Computed values

PBEsol predicts that the (010) surface of La2AlSi in Pmc21 (18.2 Å film) has a surface formation energy of 1.18 J/m^2.

vdW-DF2 gives the Sn_Fe defect in LiFeW₂O₈ in C2/c (sublattice concentration 1/4) (remark: not the ground state) a net spin magnetisation per cell of 14 Bohr magnetons and a largest single-site spin moment (m$_{max}$) of 3.835 Bohr magnetons.

LDA gives a cobalt dopant on a platinum site (CoPt) in PtAl$_{5}$ in I4/mcm (1 in every 4 substituted) (remark: doubtful) a mean density of states in a window of roughly ±0.4 eV centred on E$_{F}$ of 0.283 states/eV per atom.

PBEsol gives the (010) surface of Sn5GeSe6 in C2/m (6.2 Å film) a surface formation energy of 0.52 J/m^2.

PBEsol gives a neutral N interstitial in CuIn4 in C2/m (30-atom cell, In-rich) a ΔE$_{f}$ of 1.18 eV.

r2SCAN gives SrPtAl$_{2}$Si in I4mm a unit cell dimension a of 4.228 Å, a unit-cell parameter c of 10.98 Å, a crystallographic density D$_{x}$ of 6.170 g/cm^3, a mean nearest-neighbour distance of 2.634 Å and a minimum nearest-neighbour distance of 2.499 Å.

PET-OMat-S (machine-learned potential) gives CsScGeBr6 in P312 a stiffness matrix element C44 of 4.30 GPa, a ν$_{H}$ of 0.332, a longitudinal sound velocity v$_{l}$ (polycrystalline) of 2.306 km/s, a S-wave velocity of the polycrystalline material of 1.156 km/s and a Debye temperature Θ$_{D}$ from the average sound velocity of 112.4 K.

SOGGA predicts that Ag5Al in Cmmm has a mean density of states in a window of roughly ±0.2 eV centred on E$_{F}$ of 0.298 states/eV per atom.

PBEsol gives the (101) AgCu$_{4}$ surface in P4/nmm (film thickness 10.7 Å) a theoretical energy band gap of 0.00 eV.

BEEF-vdW gives NbSi$_{7}$N$_{8}$O$_{4}$ in P1 (dopant pair: middle) (remark: doubtful: it includes the strain energy of another functional's geometry) an E$_{int}$ of the pair (< 0 for attraction) of -0.366 eV.

r2SCAN predicts that a titanium dopant on an yttrium site (TiY) in YCu$_{2}$BiO$_{2}$Se$_{2}$ in P4mm (1 in every 4 substituted) has a net spin magnetisation per cell of 1 Bohr magnetons and a largest single-site spin moment (m$_{max}$) of 0.691 Bohr magnetons.

r2SCAN+D3(BJ) predicts that the (100) SrZnIn$_{2}$Sn surface in I4mm (film thickness 7.1 Å) has a surface formation energy of 0.72 J/m^2.